r2SCAN meta-GGA predicts that the (100) surface of Ta2NbSi2 in P4/mbm (6.7 Å film) has a density of states within about 0.2 eV of the Fermi level of 0.905 states/eV per atom. GGA-PBEsol predicts that the (001) RuNiGeSi surface in P2₁ (13.9 Å slab) has a computed band gap of 0.00 eV. GGA-PBEsol predicts that Cr substituting for Nb (site 2 of 3) in TiNb7 in I4/mmm (1 in 28) has a density of states within about 0.4 eV of the Fermi level of 1.462 states/eV per atom. GGA-PBEsol gives Ti_Mg× (site 2 of 2) in Mg₇TiH₁₆ (magnesium titanium hydride) in Fm-3m (supercell of 24 atoms) a density of states within about 0.4 eV of the Fermi level of 0.175 states/eV per atom, a net spin moment of the cell of 1.576 μB and a largest spin moment on one atom of 0.383 μB.